formula	space group	system	theory	remark	resonant frequency of phonon–defect scattering [THz]
zinc-blende SiC	-	W dopant on a C site, charge state +4, W relaxed off-center, resembling an interstitial–vacancy pair	HSE06 (partly with r2SCAN force constants) + T-matrix	not checked against measurements; the defect's scattering is probably a little low; a weak resonance can come from the cell's size	2.7
diamond-cubic Ge	-	Fe in an interstitial position, net charge: +1, number of unpaired electrons: 3	r2SCAN + T-matrix	not checked against measurements; leaves out scattering by the defect's spin or reorientation; rough, as its electronic state depends on the k-points; rough, as an atom is too loosely held to be harmonic	1.0
BN	F-43m	Si on N's site, charge -1	HSE06 (partly with r2SCAN force constants) + T-matrix	not checked against measurements; the defect's scattering is probably a little low; a weak resonance can come from the cell's size	12
zinc-blende GaAs	F4̄3m	Bi dopant on a Ga site, zero net charge	PBEsol (partly with r2SCAN force constants) + T-matrix	not checked against measurements; from a small supercell, whose images affect the defect strongly	1.1
zinc-blende GeSi	-	W dopant on a Ge site, ordered configuration, charge state 0, spin S = 2/2	r2SCAN + T-matrix	not checked against measurements; leaves out scattering by the defect's spin or reorientation; the real, disordered material conducts heat much less well	2.2
diamond (C)	-	Ni in an interstitial position, zero net charge	r2SCAN + T-matrix	not checked against measurements	3.0
alpha-Al2O3	R-3c	Sn on Al's site, charge +1	r2SCAN + T-matrix	not checked against measurements; the defect's scattering is probably a little low; a weak resonance can come from the cell's size	4.8
wurtzite BeO	P63mc	H on O's site, charge +1	PBEsol (partly with r2SCAN force constants) + T-matrix	not checked against measurements; the defect's scattering is probably a little low; a weak resonance can come from the cell's size	6.5
zinc-blende BAs	-	Cu in an interstitial position, defect charge of +1	r2SCAN + T-matrix	not checked against measurements	3.1
zinc-blende InP	-	O in an interstitial position, zero net charge	PBEsol (partly with r2SCAN force constants) + T-matrix	not checked against measurements; rough, as an atom is too loosely held to be harmonic	0.89
zinc-blende InAs	-	B dopant on an As site, defect charge of -2	PBEsol (partly with r2SCAN force constants) + T-matrix	not checked against measurements; the defect's scattering is probably a little low; a weak resonance can come from the cell's size; the host's gap nearly or wholly closes in this functional	2.2
diamond cubic Si	-	substitutional Mg, defect charge of -2	PBEsol (partly with r2SCAN force constants) + T-matrix	not checked against measurements	2.4
wurtzite AlN	-	Mo dopant on an Al site, net charge: +1, number of unpaired electrons: 2	HSE06 (partly with r2SCAN force constants) + T-matrix	not checked against measurements; the defect's scattering is probably a little low; a weak resonance can come from the cell's size; leaves out scattering by the defect's spin or reorientation	3.0
zinc-blende AlAs	-	P dopant on an As site, zero net charge	HSE06 (partly with r2SCAN force constants) + T-matrix	not checked against measurements	4.5